DFT-r2SCAN gives Y2SiSe in C2/c a n(Y 4d) per atom summed over filled states of 2.0, an EF-referenced center of mass of the occupied Y 4d partial DOS of -2.55 eV, a n(Si 3p) per atom summed over filled states of 3.3, an EF-referenced center of mass of the occupied Si 3p partial DOS of -1.31 eV, a n(Se 4p) per atom summed over filled states of 4.7 and an EF-referenced center of mass of the occupied Se 4p partial DOS of -3.96 eV.
DFT-r2SCAN gives PdBi2O4 in I4cm a density of states at the Fermi energy including spin-orbit interaction of 0.15 per eV per atom.